First-principles data

Q: What does DFT (r2SCAN) give for NaFeAlH6 [P312] (biaxially strained by -0.75% in the (0001) plane) (remark: doubtful)?
A: The directionally averaged hole effective mass (harmonic mean) is 6.316 m₀.

Task: estimate the DFT (r2SCAN) result for Nb9AsO25 [P4/n] (+1.5% uniaxial deformation along [110]).
Answer: directionally averaged hole effective mass (harmonic mean) 3.335 m₀, energy relative to the unstrained structure 2.011 meV/atom and axial stress under uniaxial loading (tensile positive) 3.138 GPa

Q: What does DFT (PBEsol) give for Cu2SnS3 (dicopper tin trisulfide) [P-3m1]?
A: The DOS within ~0.2 eV of E_F is 0.558 states/eV per atom, the shear modulus (VRH average) is 25.31 GPa, the Hill-averaged Young's modulus is 69.82 GPa, the C11 is 133.7 GPa, the C12 is 79.10 GPa and the C13 is 75.48 GPa.

Q: What does PET-OMat-S (machine-learned potential) give for Ta2Nb2GeP7 [P1]?
A: The bulk modulus K is 133 GPa.

Task: estimate the HSE06+D3(BJ) result for C16H11ClO [P1].
Answer: theoretical direct band gap 3.047 eV and directionally averaged hole effective mass (harmonic mean) 2.583 m₀

Q: What does PET-OMat-S (machine-learned potential) give for MnRh5Cu2 [I4/mmm]?
A: The shear modulus (VRH average) is 92.20 GPa, the Hill-averaged Young's modulus is 234.3 GPa, the C11 is 261.9 GPa, the C12 is 111.6 GPa, the C13 is 140.3 GPa and the C33 is 224.2 GPa.

Task: estimate the rev-vdW-DF2 result for CdI2-type silicon disulfide [P-3m1].
Answer: energy at which optical absorption first reaches 10 per micrometre 3.518 eV, reflectivity at 589 nm 26.97 %, real part of the complex refractive index at 589 nm 3.160, optical constant k at λ = 589 nm 0.045, real part of the complex refractive index at 193 nm 2.947 and optical constant k at λ = 193 nm 2.796

Task: estimate the r2SCAN+D3(BJ) result for C4Cl3CoO4Pb [R3] (constrained to the C4Cl3CoO4Sn lattice).
Answer: lowest zone-center optical phonon frequency (negative if imaginary) 44.35 cm⁻¹

Q: What does PET-OMat-S (machine-learned potential) give for RbAg2PS4 [I-42m] (remark: without LO-TO splitting)?
A: The ω_max(Γ) is 495 cm⁻¹.

Task: estimate the DFT (PBEsol) result for SrRhCuGe2 [I-4m2].
Answer: DOS within ~0.2 eV of E_F 0.581 states/eV per atom

Q: What does DFT (r2SCAN) give for CdPb4S4Se [R3m] (constrained to the MgPb4S4Se lattice)?
A: The average electron effective mass is 0.27 m₀.

Q: What does DFT (r2SCAN) give for CoAgCu3 [R3m] (biaxially strained by -2% in the (0001) plane)?
A: The volume is 12.4 Å^3/atom.